Simulation summary

Ba4Sb2O (I4mm, tetragonal) by r²SCAN -> net magnetic moment 0.00 μB/atom
MgNiZrTi3O10 (P2/m) by HSE -> net magnetic moment 0.00 μB/atom
ZrTaC2 (P63/mmc) by r²SCAN -> net magnetic moment 0.00 μB/atom
MgRhCd (Cmcm, orthorhombic) by LDA -> net magnetic moment 0.00 μB/atom
KCuThSeS2 (Cmcm, orthorhombic) by HSE -> net magnetic moment 0.00 μB/atom
MoB2O6 (P21) by r²SCAN+rVV10 -> net magnetic moment 0.00 μB/atom
LiSr2AlSb2Se (P2/m, monoclinic) by r²SCAN -> net magnetic moment 0.00 μB/atom
B2S3 (C2/m, monoclinic) by optB86b-vdW -> net magnetic moment 0.00 μB/atom
CuZn2AlS4 (I-42m, tetragonal) by r²SCAN -> net magnetic moment 0.00 μB/atom
KMg5InO7 (P2/m, monoclinic) by r²SCAN+rVV10 -> net magnetic moment 0.00 μB/atom
Ac2AlVO6 (I4/mmm, tetragonal) by HSE -> net magnetic moment 0.00 μB/atom
La2Co14B (P4_2/mnm, tetragonal) by r²SCAN -> net magnetic moment 1.31 μB/atom; vs experimental value: La2Co14B (phase not stated): saturation moment per atom = 1.2 μB (4.2 K)
CuMgTi2O6 (P-1) by r²SCAN+U -> net magnetic moment 0.00 μB/atom
Na2GaAlSe4 (I-42m, tetragonal) by HSE -> net magnetic moment 0.00 μB/atom
Cu3ZnTi24Se48Br (Pm) by r²SCAN+rVV10 -> net magnetic moment 0.00 μB/atom
CsGdRu4Si2As2 (P4/mmm, tetragonal) by r²SCAN (remark: the magnetic order is undecided) -> net magnetic moment 0.71 μB/atom
Zn2GaPN4 (Pc, monoclinic) by r²SCAN -> net magnetic moment 0.00 μB/atom
Mg8Be8PbSn15P32 (P-4, tetragonal) by r²SCANh -> net magnetic moment 0.00 μB/atom
Ra3GaN3 (Cmcm, orthorhombic) by r²SCAN -> net magnetic moment 0.00 μB/atom
Li7Zr16N24 (Pmmm, orthorhombic) by r²SCAN -> net magnetic moment 0.00 μB/atom
Sc2TaAlC2 (P63/mmc) by r²SCAN -> net magnetic moment 0.00 μB/atom
LiSnP (R3m, rhombohedral) by r²SCAN+rVV10 -> net magnetic moment 0.00 μB/atom
Li2Bi2GaO5(OH)5 (P1, triclinic) by r²SCAN+D4 -> net magnetic moment 0.00 μB/atom
NaCu15Ga16Te32 (P-4, tetragonal) by HSEsol -> net magnetic moment 0.00 μB/atom